First-principles data

At the r²SCAN level, Li2Ag [P6/mmm] shows a density of 4.18 g/cm³, a cohesive energy of 2.14 eV/atom and a states at Fermi level of 0.324 per eV per atom.
At the r²SCAN+D4 level, Ge(NH3)Br2 [Cm] shows a volume of 19 Å³/atom.
At the r²SCAN level, Ti3ON [Imm2] shows a formation energy of -1.9 eV/atom.
At the r²SCAN+rVV10 with independent particles and HSE06's gap level, Sb2SiS3F4 [C2] shows an electronic permittivity by independent particles of 4.17, a Abbe number of 11.2, a spread of the onset of absorption between polarisations of 0.12 eV, a limiting solar efficiency of a film 500 nm thick of 2.6 % and an absorption coefficient at 589 nm of 0.00 per μm.